Calculated properties

bare (0001) face of beta-Si₃N₄, C atom (bonded to 2 H, N and C; C-N 1.49 Å, C-C 1.52 Å) of intact adsorbed SiH2(NEt2)2, at a coverage of 0.67/nm² by r²SCAN+rVV10 (remark: the surface is metastable, as it has a lower form; partly dissociated, with a bond stretched by over 18%; at best metastable, as a reacted form is lower) -> shortest C–H bond length 1.08 angstrom, longest C–H bond 1.09 angstrom, vertical position with respect to the top non-H surface atom prior to adsorption 2.1 angstrom
α-cristobalite SiO2(101) with 4.9 single silanols per nm², band of the O-H stretch of hydrogen-bonded OH bonded to Si (one mode per cell) at the reacting site after the step Ta-O-H* + HfCl4 → Ta-O-HfCl3* + HCl (earlier: TaCl5 binds at O-H and loses Cl as HCl, then H2O replaces the grafted group's Cl with OH, releasing HCl (four times)), 1.6 nm² cell by r²SCAN+rVV10 (remark: such values missed their lab check in r2SCAN+rVV10; the product may have lower forms) -> harmonic vibrational frequency 3489 cm-1, harmonic wavenumber after deuteration (H → D) 2545 cm-1
stibnite antimony sulfide (Pnma), As replacing Sb, substitutional on Wyckoff letter c (multiplicity 4), sulfur coordination number 5, mean neighbour distance 2.70 Å by r²SCAN+rVV10 with HSE06 band edges (remark: a charge may not be stable) -> trap level Et − Ev (2+/0) 0.21 eV, trap depth Ec − Et (2+/0) 1.62 eV, trap level Et − Ev (0/2-) 1.64 eV, trap depth Ec − Et (0/2-) 0.19 eV
amorphous In-Ga-Zn oxide (In:Ga:Zn = 5:1:6), O atom (neighbours Zn at 1.91 Å (which has 5 O), Zn at 1.93 Å (5 O), Zn at 1.95 Å (5 O), Ga at 2.08 Å (5 O); 3.65 Å from the defect) at an O vacancy holding one H (charge +1; as H on metal; the missing O was bonded to 2 In and 2 Zn; nearest metals Zn at 2.0 Å, In at 2.1 Å, In at 2.1 Å, Ga at 3.7 Å and Ga at 3.7 Å) by LAK ΔSCF on r²SCAN geometries (remark: not checked against measurements; a learned potential made the glass; includes a lasting rearrangement of the glass; without the cell's charged background, about 0.2 eV higher per unit of positive charge) -> O 1s core-level binding energy shift relative to the O average in the defect-free film -0.40 eV
elementary step CH₃CH(CH₃)OH* → CH₃CH(CH₃)O* + H* on PF₃-covered Ru(0001) with 2.9 preadsorbed PF₃ per nm², surface cell area 1.02 nm² by harmonic transition-state theory on optB88-vdW//rev-vdW-DF2 (remark: the same calculation in rev-vdW-DF2 missed its lab check on clean surfaces' barriers; may be too fast, as any rise to the separated fragments isn't counted) -> log10(kf/s⁻¹) at 200 °C 6.0, log10(kf/s⁻¹) at 300 °C 7.2, log10(kf/s⁻¹) at 400 °C 8.0
shorted Hf₀.₅Zr₀.₅O₂-based FeCAP (Pca21 phase, (111) orientation) with Pt(111) electrodes, 6 cation planes thick, ordered alloy, fcc Pt strained to fit the film, abrupt single-domain model, polarization counted from cubic fluorite, with 1/2 O removed and 1/2 N added for each outermost cation at its top interface, polarized toward the top interface, planes counted from the interface that the polarization points away from by r²SCAN+rVV10 (remark: not checked against measurements; an electrode reconstructed) -> layer-resolved density of states at EF for cation layer 1 0.033 per eV per cation, layer-resolved density of states at EF for cation layer 2 0.0021 per eV per cation, layer-resolved density of states at EF for cation layer 3 0.00012 per eV per cation, layer-resolved density of states at EF for cation layer 4 0.00013 per eV per cation, layer-resolved density of states at EF for cation layer 5 0.0025 per eV per cation, layer-resolved density of states at EF for cation layer 6 0.055 per eV per cation
the gas-phase abstraction W((CH3)3CN)2(N(CH3)2)2 + H → W((CH3)3CN)2(CH3NCH2)(N(CH3)2) + H2 by transition-state theory with Eckart tunneling on ωB97M-V//ωB97X-D3(BJ) (remark: not checked against measurements) -> log10 of the high-pressure-limit rate constant (cm³ molecule⁻¹ s⁻¹) at 100 °C -12.6, log10 of the high-pressure-limit rate constant (cm³ molecule⁻¹ s⁻¹) at 200 °C -12.1, log10 of the high-pressure-limit rate constant (cm³ molecule⁻¹ s⁻¹) at 300 °C -11.8, log10 of the high-pressure-limit rate constant (cm³ molecule⁻¹ s⁻¹) at 400 °C -11.6
C substituting for O, with H added, near the a-Al₂O₃/a-In₃GaZn₂O₈ interface, 2.3 Å from interface 1 on the amorphous In₃GaZn₂O₈ side by HSE (remark: one site in one model; its depth differs with its charge) -> total spin magnetic moment (q = +2) 1 μ_B, largest atomic Hirshfeld spin population, on Zn, charge state +2 0.21 μ_B